β-Si3N4(0001) with 6.0 NH2 and 6.0 NH per nm², Cl atom (bonded to In; one of 3 alike) of intact adsorbed InCl3, coverage 0.67 per nm² by PBEsol ΔSCF on r2SCAN+rVV10 geometries (remark: not checked against measurements) → chemical shift ΔE$_{b}$ of the chlorine 2p3/2 binding energy relative to chlorine bonded to indium in InCl$_{3}$ vapour -3.03 eV
rhombohedral LiNbO$_{3}$ (#161), W at the Li position ($\mathrm{W_{Li}}$), chemical potentials referenced to the elemental phases by r2SCAN with HSE06 band edges (remark: an unsure finite-size correction; not checked against measurements) → ΔH$_{f}$ (E$_{F}$ = E$_{VBM}$ + E$_{g}$/2) -1.85 eV, favored charge state for the Fermi level at the gap center 5 e
surface step SiI$_{3}$OC(CH$_{3}$)(CHC(CH$_{3}$)(O))* → acac* + SiI$_{3}$* on the Ni/Si-terminated NiSi(111) surface, acac: acetylacetonate by optB88-vdW//rev-vdW-DF2 (remark: not checked against measurements; a lower, chelated state may have been missed) → energy change of the surface reaction, each species adsorbed on its own -1.09 eV
diamond cubic Si (Fd-3m), Ti on Si's site, neutral by PBEsol (partly with r2SCAN force constants) + T-matrix and Boltzmann transport (remark: the same calculation in r2SCAN missed its lab check; from a small supercell, whose images affect the defect strongly) → threshold defect concentration (10% decrease in lattice thermal conductivity κ$_{lat}$, 300 K) 2.7e+18 per cm³, threshold defect concentration (50% decrease in lattice thermal conductivity κ$_{lat}$, 300 K) 6.5e+19 per cm³
Ru(0001) with a quarter monolayer of atomic oxygen adsorbed at hcp hollows in a (2×2) arrangement, Ga atom (bonded to 3 C, and to O of the surface) of intact adsorbed GaEt3, at a coverage of 0.99/nm² by PBEsol ΔSCF on r2SCAN+rVV10 geometries (remark: its lab check passed, but had no case like this; its calibration, in a metal, may not carry over; at best metastable, as a reacted form is lower) → E$_{B}$(Ga 2p3/2) (E$_{F}$ = 0, calibrated to one experimental line) 1115.82 eV
Ca and Nb co-doped wurtzite GaN (33.3% and 16.7% of cation sites, respectively), fully relaxed Ga$_{24}$Ca$_{16}$Nb$_{8}$N$_{48}$ supercell, one special quasi-random structure by r2SCAN+rVV10 (remark: not checked against measurements; functionals disagree widely) → square of the thickness-mode electromechanical coupling factor k$_{t}$ 10.6 %
amorphous Ga-Zn mixed oxide with a molar Ga-to-Zn ratio of 1:1, Ga atom (neighbours O at 1.83, 1.85, 1.85 and 1.86 Å; nearest metal Zn at 3.05 Å; 4.88 Å from the defect) at an O vacancy (charge +1; the missing O was bonded to 3 Ga; nearest metals Ga at 1.8 Å, Ga at 2.0 Å, Ga at 2.1 Å, Zn at 3.3 Å and Zn at 3.6 Å) by LAK on r2SCAN geometries (remark: a learned potential made the glass; this form is never the stable one in HSE06) → s contribution to the local spin moment in the PAW sphere 0.003 electrons, p-projected spin density integrated over the atomic PAW sphere 0.003 electrons, local d spin magnetization in the PAW sphere 0.002 electrons
4H-SiC(0001), with one H on each top Si atom, after adsorbing 2.0 HCl per nm², removal of one surface atom as SiH3(g), surface area of 0.98 nm² per cell by HSE06//r2SCAN+rVV10 (remark: not checked against measurements; a rebuilt layer, which a real surface needn't reach; an upper bound; on the hexagonally stacked one of this polytype's two terraces) → ΔE$_{removal}$ at the most favorable site found, with any ligands drawn from the surface 3.05 eV
hexagonal Zr-Ga-Sn compound Zr$_{5}$GaSn$_{3}$ (#193), cell and coordinates from the r²SCAN meta-GGA by r2SCAN + Boltzmann transport with a constant mean free path (remark: this method missed its lab check; the mean Hall coefficient's sign depends on the scattering that is assumed; may not be converged; the bands' parts of the mean Hall coefficient nearly cancel, so unequal scattering could change even its sign; so anisotropic that a polycrystal's value can lie far from the mean) → ordinary Hall coefficient R$_{0}$ at 295 K in a weak field parallel to a (negative for electron-like carriers) -0.893 ×10⁻¹⁰ m³/C, ordinary part of the weak-field Hall coefficient at 295 K for H//c (R$_{H}$ < 0 if electron-like) -0.387 ×10⁻¹⁰ m³/C, direction-averaged ordinary low-field Hall coefficient R$_{H}$ at 295 K (negative for electrons) -0.725 ×10⁻¹⁰ m³/C
interstitial H in amorphous In-Ga-Zn-O with an In:Ga:Zn atomic ratio of 2:3:1 by HSE06 (relaxed in HSE06) (remark: a learned potential made the glass; not checked against measurements; the RPA puts such levels lower in energy; some of its traps are shallow in r2SCAN, and may ionise in a larger cell) → standard deviation across samples of the thermodynamic (+1/-1) transition level, each charge state at its most stable site 0.17 eV
the gas-phase dissociative ionization e⁻ + C2HF3 → CHF=CF + F⁺ + 2 e⁻, parent molecule: trifluoroethylene by ωB97M-V//ωB97X-D3(BJ) → thermodynamic threshold (T = 0 K) 22.97 eV
Ge(100)-(2×1):Cl with one Cl on each dimer atom, etch step (*Ge)2(*GeCl)GeCl + H(g) → (*Ge)(*GeCl)GeHCl + *Ge• (H• breaking the Ge-Ge back bond), surface area of 1.28 nm² per cell by r2SCAN+rVV10 (remark: its electronic state is in doubt) → bond length of the newly formed Ge–H bond in the product state 1.54 Å
gas-phase ion-pair formation e⁻ + SiMe3(OPh) → SiMe3⁺ + OPh⁻ + e⁻ by r2SCAN-D4//ωB97X-D3(BJ) (remark: not checked against measurements) → thermodynamic threshold (T = 0 K) 8.17 eV
the reaction SiOCH3* → CH3O* + Si* on Si-terminated NbSi2(10-12) by harmonic transition-state theory on r2SCAN+rVV10//rev-vdW-DF2 (remark: the same calculation in rev-vdW-DF2 missed its lab check on barriers) → lg(k$_{fwd}$/s⁻¹) at 200 °C 0.0, lg(k$_{fwd}$/s⁻¹) at 300 °C 2.0, lg(k$_{fwd}$/s⁻¹) at 400 °C 3.5, log10 k$_{b}$ (s⁻¹ per site, unit coverages) at 300 °C 1.9
pristine Cu(111), reaction HfCp(NMe2)3 → Hf(C5H5)(NMe2)2* + NMe2* (HfCp(NMe2)3 = (cyclopentadienyl)tris(dimethylamido)hafnium) at a full inhibitor layer of acetylacetone (enol) (bound by Hacac → C5H7O2* + ½ H2; 2.7 per nm²), A = 1.48 nm² per cell by optB88-vdW//r2SCAN+rVV10 (remark: not checked against measurements; a structure isn't fully relaxed; from a constrained structure, not a true saddle; the inhibitors move aside, over an unknown barrier) → E$_{TS}$ − E(separated reactants) 1.39 eV, activation barrier relative to the adsorbed state 2.42 eV, ΔE$_{TS}$ = E$_{TS}$(with inhibitor) − E$_{TS}$(without inhibitor), best site on each surface 1.79 eV
amorphous HfO$_{2}$ with 6.7 OH/nm², reaction O-H* + Hf(MeCp)2Me(OMe) → O-Hf(MeCp)2(OMe)* + CH4 (Hf(MeCp)2Me(OMe) = methoxo(methyl)bis(methylcyclopentadienyl)hafnium) at a full inhibitor layer of acetylacetone (enol) (bound by Hacac + OH* → C5H7O2* + H2O; 3.3 per nm²), less one molecule per cell,, A = 1.19 nm² per cell by r2SCAN+rVV10 (remark: not checked against measurements; an unconfirmed saddle; one patch of a glass that a learned potential made) → E$_{TS}$ − E(separated reactants) 1.16 eV, activation barrier relative to the adsorbed state 2.02 eV, ΔE$_{TS}$ = E$_{TS}$(with inhibitor) − E$_{TS}$(without inhibitor), best site on each surface 1.78 eV
electron-impact cracking of CHFClBr gas to CHFBr⁺ + Cl + 2e⁻ by CCSD(T)//ωB97X-D3(BJ) → thermodynamic threshold (T = 0 K) 11.71 eV
amorphous phase of In-Ga-Zn-O with 4:2:3 cation stoichiometry, In atom (bonded to 5 O; to 6 O without the defect; 3.96 Å from the defect) at an O vacancy (charge 0; the missing O was bonded to 1 In and 2 Ga; nearest metals Ga at 1.5 Å, In at 1.7 Å, Ga at 2.9 Å, In at 3.0 Å and Zn at 3.2 Å) by LAK on r2SCAN geometries (remark: such values missed their lab check, which had only other elements; a learned potential made the glass) → ¹¹⁵In NMR quadrupolar coupling parameter C_Q -283 MHz
Mo(110) surface with a 1/2 ML (2×1) oxygen overlayer in threefold sites, Ga atom (bonded to 3 C, and to O of the surface) of intact adsorbed GaEt3, at a coverage of 0.89/nm² by r2SCAN ΔSCF on r2SCAN+rVV10 geometries (remark: not checked against measurements; at best metastable, as a reacted form is lower) → core-level Ga 2p3/2 binding-energy shift (relative to Ga bonded to 3 C in gaseous GaEt3, after adding the adsorbate-free surface's work function) -1.84 eV, initial-state part of the Ga 2p3/2 shift (relative to Ga bonded to 3 C in gaseous GaEt3, after adding the adsorbate-free surface's work function) 0.01 eV, final-state (screening) part of the Ga 2p3/2 shift (relative to Ga bonded to 3 C in gaseous GaEt3, after adding the adsorbate-free surface's work function) -1.85 eV
an extra Pb atom in amorphous Al2O3, charge +4, mean over cells' lowest sites by DFT-r2SCAN (remark: a learned potential made the glass) → Bader charge on the Pb atom 2.13 e, spin moment of the whole cell (N↑ − N↓) 0 Bohr magnetons
gas-phase dissociative electron attachment e⁻ + Ir(hfac)(C2H4)2 → Ir(C2H4)2 + hfac⁻, hfac: hexafluoroacetylacetonato by r2SCAN-D4//ωB97X-D3(BJ) (remark: not checked against measurements) → thermodynamic threshold (T = 0 K) 0.12 eV
hexagonal vanadium silicide (VSi$_{2}$) (#180), off-center substitutional H at the Si site by DFT-r2SCAN (remark: not checked against measurements) → formation energy above that of the most favorable H site, at the V-rich extreme where the formation energy of a native defect falls to zero 0.53 eV, formation energy above that of the most favorable H site, at the Si-rich extreme where the formation energy of a native defect falls to zero 2.75 eV, formation energy relative to the most stable H site, at the midpoint of the chemical potential range 1.41 eV
tetragonal tungsten silicide (WSi$_{2}$) (#139), C11b-type, uniaxial deformation normal to the (001) plane, zero transverse strain by DFT-r2SCAN (remark: not checked against measurements; approximate; only a few wavevectors were tested) → ideal strength (true stress, limited by phonon instability) 35.6 GPa, engineering strain at which the crystal first becomes unstable in tension 10.4 %
amorphous phase of In-Ga-Zn-O with 4:1:1 cation stoichiometry, O atom (bonded to 2 In, 1 Ga and 1 Zn; 3.74 Å from the defect) at interstitial H (charge -1; as H on metal; nearest metals In at 1.8 Å, In at 2.5 Å, In at 2.9 Å, Zn at 3.3 Å and Zn at 3.5 Å) by DFT-r2SCAN (remark: such values missed their lab check; a learned potential made the glass; usually not the lowest form at this charge; includes a lasting rearrangement of the glass) → ¹⁷O QCC (C_Q) -2.06 MHz, electric-field-gradient (EFG) asymmetry η 0.70
oxygen vacancy near the a-Al$_{2}$O$_{3}$/a-InGa$_{3}$Zn$_{2}$O$_{8}$ interface, site with 3 Ga and 1 Zn neighbors in amorphous InGa$_{3}$Zn$_{2}$O$_{8}$, 2.8 Å away from interface 2, electron chemical potential at the a-InGa$_{3}$Zn$_{2}$O$_{8}$ VBM, with respect to O$_{2}$ molecules by DFT-HSE06 (remark: one site in one model; a lower structure may be missing; not checked against measurements) → defect formation energy in charge state +2 -2.38 eV
AlN(0001), with NH2 on three in four of the top Al atoms and NH3 on the rest, 3-hexyne adsorbed, 1.00 nm² cell by r2SCAN+rVV10 (remark: the polar slab has an unscreened field) → Δμ$_{z}$ of the cell on adsorption, with z along the outward normal and positive meaning positive end outward 0.02 e Å, zero-point energy correction to the adsorption energy 0.02 eV, harmonic entropy change of adsorption, ΔS$_{ads}$(250 °C, 1 bar) -164 J/(mol K)
bare (100)-oriented TiN relative to amorphous Si$_{3}$N$_{4}$ with surface group densities of 4.3 nm⁻² for NH$_{2}$ and 4.3 nm⁻² for NH, initial uptake of (1-ethyl-1,4-cyclohexadiene)(ethylbenzene)ruthenium after the inhibitor pyridine (100 Pa; a full layer wherever it stays), under 10 Pa of precursor by transition-state theory on r2SCAN+rVV10 (no better than guessing on published processes) (remark: this method missed its lab check on sticking probabilities; first steps on ideal surfaces, not a film's selectivity; one patch of a glass that a learned potential made; the limits are for a further step that takes 1 s or no time; the slab has a lower form; this approach missed its lab check on selectivity; uptake on Si3N4 is rough; uptake on TiN(100) may be too low) → lower limit of lg(r_TiN(100)/r_Si$_{3}$N$_{4}$) at 150 °C -56.0, upper-bound log10 uptake-rate ratio TiN(100)/Si$_{3}$N$_{4}$ at 150 °C -53.7
Ge–O bond cleavage in GeCl$_{3}$-OGeH$_{3}$ (a cluster model of GeO$_{2}$) by HF together with H$_{3}$O⁺ in aqueous solution, 3 additional explicit water molecules, 1 M preassociated etchant, associative pathway by PBE0-D3(BJ)/SMD//B3LYP-D4 (remark: this method missed its lab check) → Gibbs free energy of activation ΔG‡ at 25 °C for the greatest climb from the reactants or any previously reached minimum 54.4 kJ mol⁻¹, log10 of the Eyring rate constant per bond (s⁻¹) at 25 °C and 1 M preassociated etchant 3.3
a-InGaZnO$_{4}$ cooled at a rate of 3 × 10¹² K/s, 13 non-hydroxyl O atoms (those within 4 Å of the defect) at interstitial H (charge -1; as a hydroxyl; nearest metals Ga at 2.4 Å, Ga at 2.4 Å, Zn at 2.5 Å, In at 3.1 Å and In at 3.2 Å) by DFT-r2SCAN (remark: not checked against measurements; a learned potential made the glass; metals trap two of the electrons, and in HSE06 such forms are almost never as stable as charge +1; includes a lasting rearrangement of the glass; without the cell's charged background, about 0.2 eV higher per unit of positive charge) → mean initial-state ΔE$_{B}$(O 1s) relative to the same atoms with no defect -0.06 eV
an isolated pair of neutral Ge and Pb atoms, lowest electronic state found, spin-unrestricted by scalar-relativistic r2SCAN → ⟨S²⟩ value at R = 2.4 Å 2.01
reaction RuO* → Ru* + O* on Ru/Si-terminated CsCl-type RuSi(110) by RPBE//rev-vdW-DF2 → activation barrier relative to the adsorbed reactant 0.95 eV
LiF(100), reaction Li* + F* + Hhfac(g) → Li vacancy + Li(hfac)(g) + HF(g) at a top Li atom (originally bonded to 5 F), surface area of 1.18 nm² per cell by HSE06-D3(BJ)//r2SCAN+rVV10 (remark: r2SCAN+rVV10 missed its lab check on which materials etch) → overall reaction energy, normalised to the number of atoms removed 3.09 eV